DFT results

PBEsol on HSE06 geometries gives a Si vacancy neighboring S at the C position in 4H-SiC (P63mc) (4H polytype, charge -1, spin 1/2, on the hexagonal site of C and the quasi-cubic site of Si, about C1 symmetry, nucleus: Si with 4 C at 1.85 to 1.89 Å, 1.85 Å from the atom with the most spin) a net spin within the atom's Voronoi cell of 0.018 electrons.

PBEsol on HSE06 geometries gives Ag at the Si position in zinc blende Si0.5Ge0.5 (an ordered alloy, charge -2, spin 1/2, about C1 symmetry, nucleus: Ge with 4 Si at 2.40 to 2.41 Å, 3.89 Å from the atom with the most spin) a net spin within the atom's Voronoi cell of 0.027 electrons.

PBEsol on HSE06 geometries gives Te at the As position neighboring O at the As position in zinc blende GaAs (charge +1, spin 1/2, about C1 symmetry, nucleus: Ga with 4 As at 2.45 Å, 4.05 Å from the atom with the most spin, the lower in isotropic coupling's size of 2 such) (remark: this charge is never the stable one) a net spin within the atom's Voronoi cell of 0.022 electrons.

DD-PBE0 on HSE06 geometries gives a substitutional Zn atom neighboring a substitutional Pt atom in diamond cubic Si (charge -1, spin 1/2, about Cs symmetry, nucleus: Si with 4 Si at 2.35 to 2.36 Å, 3.92 Å from the atom with the most spin, mean of 2 alike) (remark: sensitive to the k-mesh) a net spin within the atom's Voronoi cell of 0.033 electrons.

HSE06 gives Si at the Hf position neighboring Ca at the Hf position in baddeleyite-type HfO2 (charge -1, spin 1/2, about C1 symmetry, nucleus: Hf with 7 O at 1.99 to 2.27 Å, 2.24 Å from the atom with the most spin) (remark: this charge is never the stable one) a net spin within the atom's Voronoi cell of -0.015 electrons, a spin-up minus spin-down s occupation in the atom's PAW sphere of -0.001 electrons, a l = 1 component of the spin population in the atom's PAW sphere of -0.001 electrons and a d contribution to the site's PAW-sphere spin magnetisation of -0.014 electrons.

DD-PBE0 on HSE06 geometries gives Ga at the P position in zinc blende InP (F-43m) (charge +3, spin 1/2, about Cs symmetry, nucleus: P with 4 In at 2.54 to 2.56 Å, 7.23 Å from the atom with the most spin, mean of 2 alike) (remark: this charge is never the stable one) a net spin within the atom's Voronoi cell of 0.018 electrons.

r²SCAN on HSE06 geometries predicts that La at the Zr position neighboring C at the O position in monoclinic ZrO2 (charge 0, spin 1/2, on the O site with 4 Zr at a mean 2.21 Å, about C1 symmetry, nucleus: C with 1 O at 1.39 Å, 3 Zr at 2.15 to 2.54 Å and 1 La at 2.57 Å, part of the defect and with the most spin) has a net spin within the atom's Voronoi cell of 0.580 electrons.

HSE06 predicts that C on Ge's site next to a vacancy of Ge in diamond-cubic Ge (Fd-3m) (at the measured lattice, charge -2, spin 1, about Cs symmetry, nucleus: Ge with 4 Ge at 2.46 to 2.49 Å, 7.11 Å from the atom with the most spin, mean of 2 alike) has a net spin within the atom's Voronoi cell of 0.038 electrons, a spin-up minus spin-down s occupation in the atom's PAW sphere of 0.003 electrons, a l = 1 component of the spin population in the atom's PAW sphere of 0.020 electrons and a d contribution to the site's PAW-sphere spin magnetisation of 0.001 electrons.

PBEsol on HSE06 geometries gives Zn on La's site in hexagonal La2O3 (P-3m1) (charge +1, spin 1, about Cs symmetry, nucleus: La with 7 O at 2.30 to 2.70 Å, 2.7 Å from the atom with the most spin, mean of 2 alike) (remark: a lower, rearranged state exists) a net spin within the atom's Voronoi cell of 0.010 electrons.

HSE06 gives Mg on Ga's site next to a vacancy of P in zinc-blende GaP (F-43m) (charge -3, spin 1/2, about Cs symmetry, nucleus: P with 4 Ga at 2.36 to 2.38 Å, 6.27 Å from the atom with the most spin, mean of 2 alike) a net spin within the atom's Voronoi cell of 0.018 electrons, a spin-up minus spin-down s occupation in the atom's PAW sphere of 0.002 electrons and a l = 1 component of the spin population in the atom's PAW sphere of 0.010 electrons.

r²SCAN on HSE06 geometries predicts that C on N's site next to Ge on Al's site in wurtzite AlN (P63mc) (charge +1, spin 1/2, about Cs symmetry, nucleus: N with 4 Al at 1.86 to 1.91 Å, 3.15 Å from the atom with the most spin, mean of 2 alike) has a net spin within the atom's Voronoi cell of 0.029 electrons.

PBEsol on HSE06 geometries gives Y at the Hf position neighboring La at the Hf position in ordered Hf0.5Zr0.5O2 (Pc) (polar orthorhombic phase, Hf and Zr in alternate (001) planes, charge -1, spin 1/2, about C1 symmetry, nucleus: Y with 8 O at 2.15 to 2.94 Å, part of the defect, 2.22 Å from the atom with the most spin) (remark: this charge is never the stable one) a net spin within the atom's Voronoi cell of -0.004 electrons.

DD-PBE0 on HSE06 geometries predicts that Zn at the Al position neighboring Mg at the Al position in corundum (Al2O3) (charge -1, spin 1/2, about C1 symmetry, nucleus: Mg with 6 O at 1.93 to 2.09 Å, part of the defect, 1.98 Å from the atom with the most spin) (remark: HSE06, which gave the structure, may spread the hole too far) has a net spin within the atom's Voronoi cell of -0.001 electrons.

HSE06 predicts that Mo at the Ti position in antiferrodistortive SrTiO3 (charge -1, spin 3/2, about C4h symmetry, nucleus: Mo with 6 O at 2.02 Å, part of the defect and with the most spin) (remark: some of the distortion may be the host's own) has a net spin within the atom's Voronoi cell of 1.871 electrons, a spin-up minus spin-down s occupation in the atom's PAW sphere of 0.007 electrons, a l = 1 component of the spin population in the atom's PAW sphere of -0.001 electrons, a d contribution to the site's PAW-sphere spin magnetisation of 1.724 electrons and a f-orbital spin population in the atom's PAW sphere of 0.002 electrons.

PBEsol on HSE06 geometries predicts that In on Ga's site next to a vacancy of N in wurtzite GaN (P63mc) (charge +2, spin 1/2, about Cs symmetry, nucleus: Ga with 4 N at 1.94 to 1.95 Å, 3.29 Å from the atom with the most spin, mean of 2 alike) has a net spin within the atom's Voronoi cell of 0.004 electrons.

r²SCAN on HSE06 geometries gives Co at the B position in zinc blende BN (charge +1, spin 1/2, about Cs symmetry, nucleus: Co with 4 N at 1.74 to 1.75 Å, part of the defect and with the most spin) a net spin within the atom's Voronoi cell of 0.718 electrons.

r²SCAN on HSE06 geometries predicts that a substitutional S atom neighboring a substitutional N atom in cubic diamond (C) (charge 0, spin 1/2, about Cs symmetry, nucleus: C with 4 C at 1.51 to 1.55 Å, 3.95 Å from the atom with the most spin) (remark: this charge is never the stable one) has a net spin within the atom's Voronoi cell of 0.014 electrons.

r²SCAN on HSE06 geometries predicts that Zr at the Si position neighboring Hf at the Si position in alpha-quartz SiO2 (P3221) (charge +1, spin 1/2, about C1 symmetry, nucleus: Si with 4 O at 1.61 Å, 4.21 Å from the atom with the most spin) has a net spin within the atom's Voronoi cell of 0.000 electrons.

r²SCAN on HSE06 geometries predicts that Zr on Y's site next to a vacancy of Y in cubic Y2O3 (Ia-3) (charge -1, spin 1/2, on the Y site with 6 O at a mean 2.28 Å and the Y site with 6 O at a mean 2.28 Å, about C1 symmetry, nucleus: Y with 6 O at 2.20 to 2.37 Å, 2.28 Å from the atom with the most spin) (remark: this charge is never the stable one) has a net spin within the atom's Voronoi cell of -0.011 electrons.